Computed values

| Crystal | Space group | System | Theory | Remark | Isotropic ²⁹Si hyperfine coupling a [MHz] | Axial ²⁹Si hyperfine coupling b (A∥ = a + 2b) [MHz] |
|---|---|---|---|---|---|---|
| diamond cubic Si | Fd3̄m, No. 227 | vacancy (V(Si)), charge +1, spin 1/2, about D2d symmetry, nucleus: Si with 4 Si at 2.35 to 2.41 Å, 3.95 Å from the atom with the most spin, mean of 4 alike | DD-PBE0 on HSE06 geometries | the ground state is unsure; may not be the lowest state of this charge; not fully relaxed; not the lowest state that a search found; the isotropic part lacks core polarization | -4.52 | -0.94 |